Crystal & Space group & Case & Theory & Remark & Defect formation energy [eV] \\
\hline
Ca5VO6 & C2/m & neutral Ca vacancy (site 2 of 3), 36-atom cell, from the pure elements & HSE06 & not the ground state; doubtful: it includes the strain energy of another functional's geometry & 2.69 \\